Computed values

compound	space group	system	method	CBM depth below vacuum [eV]
ScOCl (scandium oxychloride)	Pmmn	2D sheet, 3 monolayers	DFT (LDA)	4.38